Computed values

Within PBEsol ΔSCF on HSE06 geometries, a Si atom (bonded to 1 O at 1.69 Å and 3 Si at 2.34 to 2.54 Å; 1.3 Å from the defect's centre; 0.5 Å into the Si from the Si/SiO2 interface at the channel's lower face) at an O vacancy (charge 0; 0.2 Å into the Si from the Si/SiO2 interface at the channel's lower face) in a stack of Si(001)/SiO₂/HfO₂ stack (remark: atoms' shifts narrowly missed their lab check; one small model of the interface; the frozen core made Si's shifts 12% too large in test molecules) is found to have a Si 2p binding energy shift with respect to the same atom without the defect of -0.59 eV, a Si 2p binding-energy shift excluding final-state screening, vs. the same atom with no defect of -0.17 eV and a final-state (screening) contribution to the Si 2p binding energy shift relative to the same atom in the defect-free structure of -0.42 eV. Within r2SCAN on HSE06 geometries, substitutional Au on the Zr site (AuZr) in m-ZrO₂ (charge 0, spin 1/2, about C1 symmetry, nucleus: O with 1 Au at 1.98 Å and 2 Zr at 2.11 to 2.16 Å, 2.78 Å from the atom with the most spin) (remark: this charge is never the stable one; in a test radical the isotropic part was over 25% off the all-electron value) is found to have a ¹⁷O Fermi contact term of -6.14 MHz and an anisotropic part b of the ¹⁷O hyperfine interaction (A∥ = a_iso + 2b) of -3.68 MHz. Within r2SCAN+rVV10//rev-vdW-DF2, CN(ads) on Rh(100) (1.16 nm² of surface per periodic cell) (remark: lies above a mixture of thinner and denser layers in rev-vdW-DF2) is found to have an average formation energy ΔE_form per adsorbed species at 7.7 adsorbates/nm², with gaseous CH₄, NH₃ and H₂ as references of 2.09 eV, an average formation energy ΔE_form per adsorbed species at 11.2 adsorbates/nm², with gaseous CH₄, NH₃ and H₂ as references of 2.86 eV and an average formation energy ΔE_form per adsorbed species at 12.0 adsorbates/nm², with gaseous CH₄, NH₃ and H₂ as references of 3.06 eV. diffusion of hydrogen in bulk copper was studied in r2SCAN+rVV10 (remark: the same calculation in r2SCAN missed its lab check), where its migration energy of the H interstitial equals 0.38 eV. The reaction O(surface) + 2 HF(g) → 2 F(surface) + H2O(g) on hexagonal La₂O₃ (0001), bare before modification, with 3.3 O/nm² substituted by 2 F each (simulation cell with a 1.20 nm² cross-section parallel to the surface) was studied in RPBE//r2SCAN+rVV10 (remark: not checked against measurements; a rebuilt layer, which a real surface needn't reach), where its ΔE_r averaged over coverage from 0 to this value equals -2.99 eV and its average ΔE of reaction over the coverage range from 1.7 per nm² to the present coverage equals -3.86 eV. Within r2SCAN meta-GGA, an O atom (bonded to 2 In, 1 Ga and 1 Zn; 2.99 Å from the defect) at an O vacancy with one H 4.0 Å away (charge -1; as H on metal; the missing O was bonded to 1 In, 1 Ga and 1 Zn; the metals nearest to the vacant site are Ga at 1.4 Å, In at 1.7 Å, Zn at 2.2 Å, Zn at 3.3 Å and In at 3.5 Å) in amorphous InGaZnO4 (remark: not checked against measurements; a learned potential made the glass; metals trap two of the electrons, and in HSE06 such forms are almost never as stable as charge +1; without the cell's charged background, about 0.2 eV higher per unit of positive charge; with the core hole its sign may differ) is found to have an O 1s binding energy shift without final-state effects, relative to the O average in the defect-free film of 0.27 eV and an O 1s BE shift (initial state only, same atom, defective minus pristine) of 0.08 eV. Within r2SCAN-D4/SMD//B3LYP-D4 with no outer waters, the aqueous equilibrium [Sc(H2O)7]³⁺ + Br⁻ ⇌ [ScBr(H2O)5]²⁺ + 2 H2O (remark: the same calculation in ωB97M-V/SMD missed its lab check; the method's mean absolute error on like measurements is 10.1 log units) is found to have a log10 of the stability constant at 25 °C of 5.7. Within r2SCAN+rVV10, NH₂/α-quartz SiO₂(0001) (9.7 F nm⁻²) (undissociated, 0.70 molecules/nm²) (remark: not checked against measurements) is found to have an electronic adsorption energy ΔE_ads, exothermic negative of -0.46 eV.